| Compound | Symmetry | Functional | Bulk modulus K [GPa] |
|---|---|---|---|
| Heusler Co2MnSi | Fm-3m | DFT (r2SCAN) | 237 |